Simulation summary

compound  symmetry  method  result
SnBi3K3S8  R-3m  r2SCAN+rVV10 shifted to the HSE06 gap  theoretical E_onset − Eg 0.65 eV; threshold energy for direct absorption of 10 per micrometer 3.27 eV; coefficient of direct absorption for 589 nm light 0.00 per μm; η_max of an ideal 0.5 μm thick solar cell (direct transitions only) 7.1 %
Al4InZn3Ba2  P-4m2  r2SCAN meta-GGA  interband contribution to ε2 at 0.5 eV 43; interband contribution to ε2 at 0.75 eV 27; interband contribution to ε2 at 1 eV 16; interband contribution to ε2 at 1.25 eV 15; interband contribution to ε2 at 1.5 eV 17; interband contribution to ε2 at 2 eV 23
MnTl2Br3Cl  Immm  r2SCAN+U+rVV10  bromine 4p band centre (filled states only, valence band top at zero) -1.61 eV; number of electrons in occupied 3p states per Cl atom 5.6; chlorine 3p band centre (filled states only, valence band top at zero) -2.58 eV
Sn3NiHf5  P6_3/mcm  r2SCAN meta-GGA  incompressibility 126 GPa